r2SCAN+rVV10 run on one Ru atom adsorbed on Cu(100) containing 25 at.% Ru in the topmost layer (remark: this method missed its lab check on metal adatoms; the slab's magnetism may be an artefact; the added element's arrangement is assumed) finished: adatom binding energy relative to the free atom (negative = bound) = -4.720 eV